Calculations on the (001) face of K1 Li1 O1 (Cmce, no. 64) (9.6 Å thick film) with HSE06 yield an ionization energy of 4.84 eV.
Calculations on the (110) face of Br6 Cs2 Ge1 (Fm-3m, no. 225) (15.1 Å thick film) with HSE03 yield an ionization energy of 7.01 eV.
Calculations on the (10-11) face of Ba1 F6 V2 (P-31m, no. 162) (14.3 Å thick film) with r²SCAN (remark: not the ground state) yield an ionization energy of 2.69 eV.
Calculations on the (100) surface of K2AgVSe4 (Fddd) (7.3 Å film) with HISS (remark: doubtful) yield an ionization energy of 4.33 eV.
Calculations on the (010) face of Cd2 Mg1 S3 (Cmc21, no. 36) (7.1 Å thick film) with r²SCAN yield an ionization energy of 6.41 eV.
Calculations on the (110) face of Be1 Sb2 Sn1 (I-42d, no. 122) (19.2 Å thick film) with r²SCAN yield an ionization energy of 4.69 eV.
With r²SCAN, we obtain for the (100) face of perovskite YRuO3 (11.6 Å thick film) an ionization energy of 4.29 eV.
With r²SCAN, we obtain for the (010) surface of IrSiTe (P21/c) (6.3 Å film) an ionization energy of 4.92 eV.
Calculations on the (11-20) face of Cd2 Mg1 S4 Zn1 (R3m, no. 160) (10.0 Å thick film) with HISS yield an ionization energy of 7.05 eV.
With LDA, we obtain for a two-dimensional crystal of Mo2 S1 Se1 Te2 (remark: doubtful) an ionization energy of 5.31 eV.
Calculations on the (010) face of Ag1 Au1 K2 S2 (C2/m, no. 12) (9.5 Å thick film) with TM yield an ionization energy of 4.46 eV.
Calculations on Sn substituting for In in a sheet of InS (1 in 18) with HSE06 yield an ionization energy of 4.67 eV.
Calculations on the (10-11) face of C1 F2 N2 Sr2 (P-3m1, no. 164) (9.6 Å thick film) with r²SCAN+SOC yield an ionization energy of 4.81 eV.
Calculations on the (11-20) face of C1 Ge6 Si1 (R3m, no. 160) (7.6 Å thick film) with HSE06 yield an ionization energy of 4.98 eV.
Calculations on the (010) face of Cs2 Pb1 Sn2 Te4 (C2/m, no. 12) (4.4 Å thick film) with r²SCAN yield an ionization energy of 4.62 eV.
Calculations on a two-dimensional crystal of Bi1 Sb3 Se1 Te5 (Cm, no. 8) (2-layer) with HSE06@PBE (remark: doubtful) yield an ionization energy of 4.83 eV.